r2SCAN+rVV10 predicts that the etch step *AlBr2 + *Br → AlBr3(g) (the Al is an adatom, and takes Br from the terrace) on RuAl(110) with a terrace Br coverage of 1.0 nm⁻² (1.00 nm² surface cell) (remark: not checked against measurements; r2SCAN+rVV10's magnetism here may be an artefact; the initial surface has a lower form) has a reaction energy (to the separated products) of 3.14 eV and a reaction energy (to the adsorbed product in its lowest form found) of -0.03 eV.
r2SCAN+rVV10 gives a substitutional ruthenium impurity at the bismuth site in tellurobismuthite (bismuth(III) telluride) (remark: the spin is unsure) a unpaired electrons (charge +1) of 2, a unpaired electrons (charge 0) of 1, a unpaired electrons (charge -1) of 0.0, a local moment on the Ru atom (charge +1, in its PAW sphere) of 1.04 μB and a local moment on the Ru atom (charge 0, in its PAW sphere) of 0.69 μB.
rev-vdW-DF2 predicts that the Si$_{3}$H$_{8}$* → SiH$_{3}$SiH$_{2}$SiH$_{2}$* + H* step on IrSi(011) with Si termination, axes b < a < c, and 8.9 Cl per nm² preadsorbed (surface cell area 1.57 nm²) (remark: this method missed its lab check on clean surfaces' barriers; the saddle has no imaginary mode on a rigid slab; DFT didn't follow the whole path; it binds differently on the clean surface; the clean surface's value is doubtful) has an energy of the transition state less that on the clean surface, both relative to the gas of 0.52 eV.
r2SCAN+rVV10 predicts that the etch step (*Ge)2(*GeH)GeH + H2O(g) + H2O(g) → (*Ge)2GeH(OH) + *GeH2 + H2O(g) (H2O breaking the Ge-Ge dimer bond, with a second H2O as the proton's relay) on H/Ge(100)-(2×1) with H-Ge-Ge-H dimers (1.28 nm² surface cell) (remark: this method missed its lab check on barriers) has an activation barrier (from the adsorbed state) of 1.22 eV and an overall barrier (largest rise from any state to a later one, desorption included) of 1.22 eV.
r2SCAN+rVV10 predicts that the band of the C-C stretch of CH bonded to two C and Ru (mixed with the bend of CH bonded to two C and Ru; the highest in wavenumber of 3 such; 3 modes per cell) at the reacting site after the step RuCp2 → C10H9Ru* + H* (RuCp2 dissociates at a C-H bond of a ring) on O/Ru(0001) at θ = 1/4 ML, hcp hollow sites, (2×2) (cell area 1.0 nm²) (remark: such values missed their lab check in r2SCAN+rVV10; the product may have lower forms) has a harmonic wavenumber of the band's lowest mode of 1374 cm-1 and a harmonic wavenumber of the band's highest mode of 1395 cm-1.
DD-PBE0 on HSE06 geometries gives Ge on Zr's site next to a vacancy of O in monoclinic ZrO2 in P21/c (charge -1, spin 1/2, on the O site with 3 Zr at a mean 2.09 Å, about C1 symmetry, nucleus: O with 3 Zr at 2.07 to 2.16 Å, 2.93 Å from the atom with the most spin) an isotropic ¹⁷O hyperfine coupling a of -14.2 MHz, an axial ¹⁷O hyperfine coupling b (A∥ = a + 2b) of -2.09 MHz, a quadrupole coupling eQVzz/h of ¹⁷O of 0.85 MHz and a net spin on the atom (in its Voronoi cell) of 0.024 electrons.
HISS predicts that nitrogen on the oxygen site near the interface of a-Al$_{2}$O$_{3}$ on a-InGaZnO$_{4}$ (a-InGaZnO$_{4}$ side of interface 1, d = 6.5 Å) (remark: one site in one model; a metastable level in HSE06; the glass itself may hold the carrier; includes a wider rearrangement of the stack; a lower state of another sort isn't counted; an unsure charge correction; its depth differs with its charge; the same calculation in HSE06 missed its lab check) has a transition level above valence band of amorphous InGaZnO4 (+6/+5) of 0.60 eV and a transition level above valence band of amorphous InGaZnO4 (+5/+4) of 2.57 eV.
ωB97M-V//ωB97X-D3(BJ) predicts that gaseous Si(GeH3)(NMe2)3 (name: tris(dimethylamino)(germyl)silane) (remark: not checked against measurements) has a vertical ionization energy of 7.82 eV and an adiabatic ionization energy of 7.42 eV.
PBE0-D3(BJ)//ωB97X-D3(BJ) gives the gas-phase ligand exchange SiH(N(CH3)2)3 + Si2H6 → SiH2(N(CH3)2)2 + CH3N(CH3)SiH2SiH3 (remark: not checked against measurements) an activation enthalpy at 298 K (from separated reactants, singlet path) of 82.3 kJ/mol.
PBEsol + Kubo-Greenwood predicts that randomly placed Ru atoms on Ir sites in iridium in Fm$\bar{3}$m (mean over directions with stationary atoms, 5.8 defects for every 100 sites of the host lattice) (remark: the extrapolation to zero broadening is over 20% unsure; spin-orbit coupling, which is left out, would probably raise it) has a residual resistivity of 0.86 μΩ cm and a residual resistivity per defect concentration of 0.15 μΩ cm per % of sites.
HSE06 ΔSCF on r2SCAN geometries predicts that Cl on Se's site next to Li on Zn's site in zinc-blende ZnSe in F-43m (charge 0, atom: Se with 3 Zn at 2.41 to 2.42 Å and 1 Li at 2.48 Å, 2.5 Å from the defect) (remark: such values missed their lab check, which had only other elements) has a core-level Se 3d binding-energy shift (relative to the perfect crystal) of -0.43 eV.
r²SCAN predicts that a substitutional beryllium impurity at the silicon site in 3C-silicon carbide (M$_{tot}$ = 2 μ_B at q = 0, M$_{tot}$ = 1 μ_B at q = -1) (remark: the spin is unsure) has a mass-weighted displacement ΔQ between the charge states (0/-1) of 0.84 amu^½ Å and a largest displacement of an atom between the charge states (0/-1) of 0.19 Å.
G0W0@ωB97X-D3(BJ)//ωB97X-D3(BJ) predicts that gaseous Cu(OH)(iPr-amd) (name: (N,N'-diisopropylacetamidinato)(hydroxo)copper) (remark: not checked against measurements) has a binding energy of occupied level 19 (counted from the highest, with levels of like energy grouped) of 12.5 eV, a binding energy of occupied level 20 (counted from the highest, with levels of like energy grouped) of 12.5 eV, a binding energy of occupied level 21 (counted from the highest, with levels of like energy grouped) of 12.5 eV, a binding energy of occupied level 22 (counted from the highest, with levels of like energy grouped) of 12.7 eV, a binding energy of occupied level 23 (counted from the highest, with levels of like energy grouped) of 12.8 eV and a binding energy of occupied level 24 (counted from the highest, with levels of like energy grouped) of 12.9 eV.
r²SCAN predicts that an O atom (bonded to 3 Ga; 2.95 Å from the defect) at an O vacancy with one H 2.2 Å away (charge -1; as H on metal; the missing O was bonded to 2 Ga and 1 Zn; the metals nearest to the vacant site are Ga at 1.6 Å, Ga at 1.7 Å, Zn at 2.4 Å, Ga at 3.0 Å and Ga at 3.1 Å) in non-crystalline Ga-Zn oxide of metal composition Ga:Zn = 5:1 (remark: such values missed their lab check; a learned potential made the glass; metals trap two of the electrons) has a quadrupole coupling C_Q of ¹⁷O of 4.45 MHz and a field-gradient asymmetry η of 0.70.
r²SCAN gives an In atom (bonded to 5 O; 2.80 Å from the defect) at an O vacancy holding two H (charge 0; as two H on metals; the missing O was bonded to 4 In; nearest metals In at 2.2 Å, In at 2.3 Å, In at 2.4 Å, In at 2.8 Å and Zn at 3.0 Å) in a-In–Ga–Zn–O with cation ratio In:Ga:Zn = 2:1:3 (remark: such values missed their lab check, which had only other elements; a learned potential made the glass; the sign means little, as η is near 1) a quadrupole coupling C_Q of ¹¹⁵In of -347 MHz and a field-gradient asymmetry η of 0.91.
r²SCAN gives Fe on In's site at the In core of the 90° Shockley partial in InP in F-43m (Burgers vector 1/6⟨112⟩, line along ⟨110⟩, glide plane (111), core structure: glide set, with the double-period reconstruction, one defect per 16.7 Å of line) (remark: this method missed its lab check in Si; includes the potential of a charged line, which depends on the cell) a binding energy to the dislocation (positive if they attract, Fermi level 64% of the way up the gap, charge +1 at the core and -1 in the bulk) of 0.48 eV and a binding energy to the dislocation (positive if they attract, charge -1) of -0.16 eV.
r²SCAN gives an O atom (bonded to 1 Ga and 2 Zn; 3.05 Å from the defect) at interstitial H (charge +1; as a hydroxyl; nearest metals Zn at 2.4 Å, Ga at 2.4 Å, Zn at 2.5 Å, Zn at 2.7 Å and Ga at 2.9 Å) in non-crystalline Ga-Zn oxide of metal composition Ga:Zn = 1:2 (remark: such values missed their lab check; a learned potential made the glass) a quadrupole coupling C_Q of ¹⁷O of 4.88 MHz and a field-gradient asymmetry η of 0.41.
PBEsol ΔSCF on r2SCAN geometries gives a substitutional sulfur impurity at the oxygen site in m-hafnia (charge +4, on the O site with 3 Hf at 2.04 to 2.14 Å, atom: Hf with 6 O at 2.02 to 2.26 Å and 1 S at 2.51 Å, 2.4 Å from the defect) (remark: such values missed their lab check, which had only other elements; metastable, as the same atoms form a lower defect; the frozen core may make Hf's shifts 10 to 20% too large) a core-level Hf 4f binding-energy shift (relative to the perfect crystal) of 0.68 eV.
HSE06 on r2SCAN geometries gives an O atom (bonded to 1 In and 2 Ga at 1.82 to 2.36 Å) in a-In–Ga–Zn–O with cation ratio In:Ga:Zn = 2:3:1 (defect-free, melt-quenched sample 3) (remark: such values missed their lab check; a learned potential made the glass) a quadrupole coupling C_Q of ¹⁷O of 4.62 MHz.
HSE06-D3(BJ)//r2SCAN+rVV10 gives the reaction AlCl3* + CH3CN(g) → AlCl3(CH3CN)* at a top Al atom (originally bonded to 3 O) on bare α-Al2O3(0001) (1.37 nm² cell) (remark: not checked against measurements; a state may be metastable) a reaction energy of the ligand's uptake of 1.39 eV.
DD-PBE0 on r2SCAN geometries predicts that a-SiOC with 9% C and no H, with a single Y interstitial (energetically preferred site of each cell, arithmetic mean over cells) (remark: not checked against measurements; the glass is a bond-switching model; a charge between them is left out, as it didn't stay on the guest) has a transition level above valence band (+3/+1) of 3.54 eV.
RPBE//rev-vdW-DF2 predicts that SiCl4 adsorbed on Co/Si-terminated CoSi(100) precovered with 2.6 acac per nm² (1.56 nm² cell, acac: acetylacetonate) (remark: the same calculation in rev-vdW-DF2 missed its lab check on clean surfaces; the clean surface's cell may differ in width; it binds differently on the clean surface) has a change in adsorption energy from the clean surface (positive if weaker) of -0.08 eV.
optB86b-vdW on r2SCAN geometries gives interstitial Rh in TaN in P-6m2 (remark: not checked against measurements) a solution energy (against bulk Rh) of 10.84 eV.
r2SCAN+rVV10 gives the etch step F2(g) → 2 F (near the surface, with no covalent bond to it), with none of the surface's bonds parted, where those two aren't free atoms, but lie 1.9 Å apart as the molecule's anion (the first reaction of F2 near the C-C dimer bond of (*C)2(*CH)CH) on H-terminated diamond(100)-(2×1) with one H per dimer atom (1.01 nm² surface cell) (remark: this method missed its lab check on barriers; another bond may react more easily; no saddle was found) an activation barrier (from the start of the path) of 0.00 eV.